{"formula": "InGaZnO4 (amorphous)", "case": "O atom (bonded to 2 In and 2 Zn; 3.49 Å from the defect) at an O vacancy holding two H (charge 0; as one H on metal and a hydroxyl; the missing O was bonded to 3 In; nearest metals In at 2.0 Å, In at 2.1 Å, In at 2.3 Å, Zn at 3.0 Å and Zn at 3.2 Å)", "xc": "r2SCAN", "remark": "not checked against measurements; a learned potential made the glass; it may ionize in a larger cell; includes a lasting rearrangement of the glass; with the core hole its sign may differ", "initial-state O 1s binding-energy shift (relative to its element's mean in the defect-free film) [eV]": 0.18, "initial-state O 1s binding-energy shift (relative to the same atom without the defect) [eV]": 0.11}